{"compound": "trigonal IrTiSi", "space_group": "No. 157", "system": "W substitutional on Ti, 1/9 substitution", "method": "SOGGA11", "density of states within about 0.4 eV of the Fermi level [states/eV per atom]": 0.654}
{"compound": "orthorhombic Ga3Pt4Ba2Sb", "space_group": "No. 21", "system": "Pd substitutional on Pt (site 1 of 3), 1/12 substitution", "method": "r2SCAN", "density of states within about 0.4 eV of the Fermi level [states/eV per atom]": 0.392}
{"compound": "tetragonal CuNiZr4", "space_group": "No. 97", "system": "Ta substitutional on Zr, 1/16 substitution", "method": "SOGGA", "density of states within about 0.4 eV of the Fermi level [states/eV per atom]": 1.185}
{"compound": "monoclinic Ni2Cu4Sc5Mg", "space_group": "No. 8", "method": "HSE06", "density of states within about 0.4 eV of the Fermi level [states/eV per atom]": 0.527, "energy of mixing from MgSc5Cu6 and MgSc5Ni6 in the Immm structure [meV/atom]": 3.874}
{"compound": "HfTi3VN5", "space_group": "Cm", "system": "neutral V-on-Ti antisite (site 3 of 3), 30-atom cell", "method": "HSEsol", "density of states within about 0.4 eV of the Fermi level [states/eV per atom]": 0.263}
{"compound": "cubic FeMoV2", "space_group": "No. 225", "method": "r2SCAN+rVV10", "density of states within about 0.4 eV of the Fermi level [states/eV per atom]": 0.556}
{"compound": "Sn3Ge4", "space_group": "P1", "system": "Mn substituting for Sn (site 2 of 6), 1 in 12", "method": "PBEsol", "density of states within about 0.4 eV of the Fermi level [states/eV per atom]": 0.182, "spin polarisation near the Fermi level [%]": 11.55, "net spin moment of the cell [μB]": 3.443, "largest spin moment on one atom [μB]": 3.386}
{"compound": "tetragonal AuPd4La2Sb3", "space_group": "No. 115", "method": "PBEsol", "density of states within about 0.4 eV of the Fermi level [states/eV per atom]": 0.471}